{"compound": "the gas-phase reaction ZnMe(NEt2) → ZnHMe + EtN=CHMe", "method": "transition-state theory on CCSD(T)//PBE0-D3(BJ)", "remark": "not checked against measurements", "log10 of the high-pressure rate constant in s⁻¹ (200 °C)": -5.3, "log10 of the high-pressure rate constant in s⁻¹ (300 °C)": -2.0, "log10 of the high-pressure rate constant in s⁻¹ (400 °C)": 0.4}
{"compound": "gas-phase reaction GaCl2(NHMe) → GaHCl2 + HN=CH2", "method": "transition-state theory on ωB97M(2)//PBE0-D3(BJ)", "remark": "not checked against measurements", "log10 of the high-pressure rate constant in s⁻¹ (200 °C)": -8.3, "log10 of the high-pressure rate constant in s⁻¹ (300 °C)": -4.6, "log10 of the high-pressure rate constant in s⁻¹ (400 °C)": -2.0}